Formula; System; Theory; Result
the transition state in the aqueous cleavage of the Ge-Te bond of GeH2(OH)-TeGeH3 (a cluster model of GeTe) by water; "3 further explicit waters, in pure water, direct path with no adduct; at this point: Ge-O forms, Ge-Te breaks and H transfer"; B3LYP-D4/C-PCM; "Ge-Te distance (bond to the leaving group) 3.078 Å; magnitude of the imaginary frequency 358 cm-1; Ge-O distance (forming bond) 1.938 Å; angle between the forming bond and the bond to the leaving group 173 degrees"
Ge-Te scission intermediate (GeTe model cluster: GeH₂(OH)-TeGeH₃, etchant: HF, solvent: water); "3 further explicit waters, etchant at 1 mol/L, associative path; at this point: adduct"; B3LYP-D4/C-PCM; "Ge-Te distance (bond to the leaving group) 2.830 Å; Ge-F distance (new bond) 1.967 Å; angle between the new bond and the bond to the leaving group 176 degrees"